Simulation summary

SiClI* → SiI* + Cl* on the Si/Ti-terminated C54-TiSi$_{2}$(131) surface (lattice parameters a < b < c); harmonic transition-state theory on RPBE//rev-vdW-DF2 (remark: no saddle was found on the path); log10 of the forward rate constant in s⁻¹ (200 °C): 13.0; log10 of the forward rate constant in s⁻¹ (300 °C): 13.1; log10 of the forward rate constant in s⁻¹ (400 °C): 13.1; log10 of the backward rate constant in s⁻¹ (300 °C, per site at unit coverages): 7.2
reaction AlCl3* → AlCl2* + Cl* on Al-terminated RuAl(100) precovered with 2.5 Me-amd per nm², 1.61 nm² cell, Me-amd: N,N'-dimethylacetamidinate; harmonic transition-state theory on r2SCAN+rVV10//rev-vdW-DF2 (remark: the same calculation in rev-vdW-DF2 missed its lab check on clean surfaces' barriers; the layer rearranges into a higher form than its reference, and a lower one may exist; the barrier may be too high, as the path starts above the reactants' lowest state; the saddle has no imaginary mode on a rigid slab; may be too fast, as any rise to the separated fragments isn't counted); log10 of the forward rate constant in s⁻¹ (200 °C): 6.2; log10 of the forward rate constant in s⁻¹ (300 °C): 7.3; log10 of the forward rate constant in s⁻¹ (400 °C): 8.1
RuCl2(CO)3(ads) → RuCl(CO)3(ads) + Cl(ads) on Ru(0001) at a B precoverage of 23.6 nm⁻², supercell area of 1.02 nm²; harmonic transition-state theory on r2SCAN+rVV10//rev-vdW-DF2 (remark: the same calculation in rev-vdW-DF2 missed its lab check on clean surfaces' barriers; the surface itself rearranges; the layer has a lower arrangement that the search missed; the saddle has no imaginary mode on a rigid slab; the search may have missed a lower arrangement of the layer; may be too fast, as any rise to the separated fragments isn't counted; further bonds break past the saddle); log10 of the forward rate constant in s⁻¹ (200 °C): 9.7; log10 of the forward rate constant in s⁻¹ (300 °C): 10.3; log10 of the forward rate constant in s⁻¹ (400 °C): 10.7
the reaction cyclo[CH(SiI2)CHCHCHCH]* → cyclo[CH(SiI)CHCHCHCH]* + I* on Mo/Si-terminated tetragonal MoSi2(110); harmonic transition-state theory on optB88-vdW//rev-vdW-DF2 (remark: the same calculation in rev-vdW-DF2 missed its lab check on barriers; the saddle has no imaginary mode on a rigid slab); log10 of the forward rate constant in s⁻¹ (200 °C): 6.6; log10 of the forward rate constant in s⁻¹ (300 °C): 7.6; log10 of the forward rate constant in s⁻¹ (400 °C): 8.3; log10 of the backward rate constant in s⁻¹ (300 °C, per site at unit coverages): 5.7
N(CH$_{3}$)$_{3}$(ads) → CH$_{3}$N(CH$_{2}$)CH$_{3}$(ads) + H(ads) on Al-terminated Ni$_{2}$Al$_{3}$(10$\bar{1}$1); harmonic transition-state theory on optB88-vdW//rev-vdW-DF2 (remark: the same calculation in rev-vdW-DF2 missed its lab check on barriers); log10 of the forward rate constant in s⁻¹ (200 °C): 1.1; log10 of the forward rate constant in s⁻¹ (300 °C): 3.1; log10 of the forward rate constant in s⁻¹ (400 °C): 4.5; log10 of the backward rate constant in s⁻¹ (300 °C, per site at unit coverages): -3.4; log10 of the reaction probability per collision from the gas (300 °C): -4.4
reaction Rh(acac)(cod)* → Rh(acac)* + cod* on Rh(211) precovered with 7.9 NH per nm², 1.78 nm² cell, acac: acetylacetonate, cod: 1,5-cyclooctadiene; harmonic transition-state theory on optB88-vdW//rev-vdW-DF2 (remark: the same calculation in rev-vdW-DF2 missed its lab check on clean surfaces' barriers; the surface itself rearranges; the path may rise further; only an estimate, as no saddle converged; may be too fast, as any rise to the separated fragments isn't counted); log10 of the forward rate constant in s⁻¹ (200 °C): -4.5; log10 of the forward rate constant in s⁻¹ (300 °C): -1.6; log10 of the forward rate constant in s⁻¹ (400 °C): 0.5; log10 of the reaction probability per collision from the gas (300 °C, if the layer doesn't block it): -6.0
fragmentation of surface-bound Ir(CH$_{2}$CHCH$_{2}$)$_{3}$ into surface-bound Ir(CH$_{2}$CHCH$_{2}$)$_{2}$ and CH$_{2}$CHCH$_{2}$ on the (211) face of iridium initially covered by 2.2 CH$_{2}$CHCH$_{2}$/nm², A = 1.82 nm²; harmonic transition-state theory on RPBE//rev-vdW-DF2 (remark: may be too fast, as any rise to the separated fragments isn't counted; the reactant is unbound in this method, so this means little); log10 of the forward rate constant in s⁻¹ (200 °C): 13.0; log10 of the forward rate constant in s⁻¹ (300 °C): 13.1; log10 of the forward rate constant in s⁻¹ (400 °C): 13.1
(CH3)2NNH2(ads) → CH3N(CH2)NH2(ads) + H(ads) on Mo(110) at a CH2CHCH2 precoverage of 2.7 nm⁻², supercell area of 1.12 nm²; harmonic transition-state theory on optB88-vdW//rev-vdW-DF2 (remark: the same calculation in rev-vdW-DF2 missed its lab check on clean surfaces' barriers; may be too fast, as any rise to the separated fragments isn't counted); log10 of the forward rate constant in s⁻¹ (200 °C): 7.9; log10 of the forward rate constant in s⁻¹ (300 °C): 8.6; log10 of the forward rate constant in s⁻¹ (400 °C): 9.1